{"formula": "NH2/NH-terminated amorphous Si3N4 (4.3 NH2/nm², 4.3 NH/nm²)", "case": "reaction Mo(CO)6 → MoC6O6(NH2)* (in which the surface's Si-N bond parts, with what it took from the surface in brackets) at a full inhibitor layer of butanoic acid (bound by nPrCOOH + NH2* → C4H7O2* + NH3; 4.3 per nm²), less one molecule per cell,, 1.16 nm² surface unit cell", "xc": "HSE06-D3(BJ)//r²SCAN+rVV10", "remark": "not checked against measurements; its edge-sharing tetrahedra may be unusually reactive; one patch of a glass that a learned potential made; the slab has a lower form", "TS energy relative to separated reactants [eV]": 1.21, "Ea from the adsorbed state [eV]": 1.87, "transition-state destabilization by the inhibitor (positive if raised), inhibited minus uninhibited surface at their respective best sites [eV]": 0.33, "reaction energy from the separated reactants to the adsorbed products [eV]": -0.35}
{"formula": "hydroxylated monoclinic ZrO2(-111) with 4.5 bridging OH nm⁻²", "case": "reaction O-H* + MoO2Cl2 → O-MoOCl2(OH)*, 1.33 nm² surface unit cell", "xc": "r²SCAN+rVV10", "remark": "this method missed its lab check on barriers", "TS energy relative to separated reactants [eV]": -1.47}
{"formula": "amorphous SiO2 with 4.1 OH per nm²", "case": "reaction O-H* + HfCpCl3 → O-HfCl3* + CpH (HfCpCl3 = trichloro(cyclopentadienyl)hafnium) at a full inhibitor layer of acetic acid (bound by AcOH + OH* → C2H3O2* + H2O; 3.4 per nm²), 1.45 nm² cell", "xc": "optB88-vdW//r²SCAN+rVV10", "remark": "not checked against measurements; one patch of a glass that a learned potential made; the slab has a lower form", "TS energy relative to separated reactants [eV]": 1.30, "Ea from the adsorbed state [eV]": 2.35, "transition-state destabilization by the inhibitor (positive if raised), inhibited minus uninhibited surface at their respective best sites [eV]": 1.39, "reaction energy from the separated reactants to the adsorbed products [eV]": -0.89, "reaction energy from the separated reactants to the separated products [eV]": -0.12}
{"formula": "clean ruthenium (0001) surface", "case": "reaction Ru(EtCp)(NC4H4) → Ru(EtCp)* + NC4H4* (Ru(EtCp)(NC4H4) = (ethylcyclopentadienyl)(pyrrolyl)ruthenium) at a full inhibitor layer of acetylacetone (enol) (bound by Hacac → C5H7O2* + ½ H2; 2.5 per nm²), less one molecule per cell,, 1.57 nm² surface unit cell", "xc": "r²SCAN+rVV10", "remark": "not checked against measurements; the inhibitors move aside, over an unknown barrier", "TS energy relative to separated reactants [eV]": -0.83, "Ea from the adsorbed state [eV]": 0.57, "transition-state destabilization by the inhibitor (positive if raised), inhibited minus uninhibited surface at their respective best sites [eV]": 2.77, "reaction energy from the separated reactants to the adsorbed products [eV]": -1.37}
{"formula": "a-HfO2 (6.7 OH/nm²)", "case": "reaction O-H* + Ru(tmm)(CO)3 → O-Ru(CO)3(tmm·H)* (Ru(tmm)(CO)3 = tricarbonyl(trimethylenemethane)ruthenium) at a full inhibitor layer of aniline (bound by aniline + OH* → C6H6N* + H2O; 4.2 per nm²), 1.19 nm² surface unit cell", "xc": "HSE06-D3(BJ)//r²SCAN+rVV10", "remark": "not checked against measurements; from a constrained structure, not a true saddle; one patch of a glass that a learned potential made", "TS energy relative to separated reactants [eV]": 4.46, "Ea from the adsorbed state [eV]": 5.00, "transition-state destabilization by the inhibitor (positive if raised), inhibited minus uninhibited surface at their respective best sites [eV]": 4.07}
{"formula": "bare Mo(110)", "case": "reaction Ru(EtCp)(NC4H4) → C11H12NRu* + H* (by C-H scission; Ru(EtCp)(NC4H4) = (ethylcyclopentadienyl)(pyrrolyl)ruthenium), 1.12 nm² cell", "xc": "RPBE//r²SCAN+rVV10", "remark": "r2SCAN+rVV10 missed its lab check on barriers", "TS energy relative to separated reactants [eV]": -1.06}
{"formula": "clean copper (111) surface", "case": "reaction [C6H5S]* + Ru(EtCp)2 → EtCp* + [C6H5S]Ru(EtCp) (Ru(EtCp)2 = bis(ethylcyclopentadienyl)ruthenium) at a full inhibitor layer of benzenethiol (bound by PhSH → C6H5S* + ½ H2; 5.4 per nm²), less one molecule per cell,, 1.48 nm² surface unit cell", "xc": "r²SCAN+rVV10", "remark": "not checked against measurements; a higher saddle may lie on the way; an inhibitor lifts off the surface, over an unknown barrier; from a constrained structure, not a true saddle", "TS energy relative to separated reactants [eV]": 2.69, "Ea from the adsorbed state [eV]": 3.30}
{"formula": "wurtzite CoO(0001) with 5.7 bridging OH per nm² (a model of cobalt's native oxide)", "case": "reaction OH* + BuSH → SBu* + H2O (BuSH = butanethiol), 1.40 nm² cell", "xc": "r²SCAN+rVV10", "remark": "this method missed its lab check on barriers", "TS energy relative to separated reactants [eV]": -1.02}
{"formula": "hydrogen-free silicon oxycarbide glass with 9 atomic percent carbon (simulated as Si42C10O64)", "case": "reaction Si-O + H2 → Si-H + H-O of one molecule with one Si-O bond, at one Si–O–Si linkage of 125°, 1.7 Å breaking bond selected for a low-energy saddle point, target Si bonded to 3 O and 1 C, leaving O to 2 Si", "xc": "PBE0-D3(BJ) on r²SCAN+rVV10 geometries", "remark": "barely checked against measurements; the glass is a bond-switching model; probably about 0.2 eV too low, to judge by coupled cluster on molecules", "TS energy (relative to the isolated molecule and bare glass) [eV]": 1.40, "ETS − E(lowest state of the molecule beside the bond) [eV]": 1.55}
{"formula": "clean tungsten (110) surface", "case": "reaction Mo(cht)(CO)3 → C10H7MoO3* + H* (by C-H scission; Mo(cht)(CO)3 = tricarbonyl(cycloheptatriene)molybdenum) at a full inhibitor layer of (dimethylamino)trimethylsilane (bound by SiMe3(NMe2) → SiC5H14N* + ½ H2; 2.0 per nm²), less one molecule per cell,, 1.48 nm² surface unit cell", "xc": "r²SCAN+rVV10", "remark": "not checked against measurements; an unconfirmed saddle; other bonds change too", "TS energy relative to separated reactants [eV]": -5.27, "Ea from the adsorbed state [eV]": 0.63, "transition-state destabilization by the inhibitor (positive if raised), inhibited minus uninhibited surface at their respective best sites [eV]": 0.85}
{"formula": "clean TiN (100) facet", "case": "reaction [C5HF6O2]* + MoCl5 → Cl* + [C5HF6O2]MoCl4* at a full inhibitor layer of hexafluoroacetylacetone (enol) (bound by Hhfac → C5HO2F6* + ½ H2; 2.8 per nm²), 1.78 nm² surface unit cell", "xc": "r²SCAN+rVV10", "remark": "not checked against measurements; from a constrained structure, not a true saddle", "TS energy relative to separated reactants [eV]": 2.31}
{"formula": "native copper oxide modeled as Cu2O(100) with 5.6 bridging OH nm⁻²", "case": "reaction O-H* + Ru(tmm)(CO)3 → O-Ru(CO)3(tmm·H)* (Ru(tmm)(CO)3 = tricarbonyl(trimethylenemethane)ruthenium) at a full inhibitor layer of 3-hexyne (bound by hexyne + H* → C6H11*; 2.8 per nm²), 1.43 nm² surface unit cell", "xc": "r²SCAN+rVV10", "remark": "not checked against measurements", "TS energy relative to separated reactants [eV]": 2.14, "Ea from the adsorbed state [eV]": 2.67, "transition-state destabilization by the inhibitor (positive if raised), inhibited minus uninhibited surface at their respective best sites [eV]": 1.95, "reaction energy from the separated reactants to the adsorbed products [eV]": 1.27}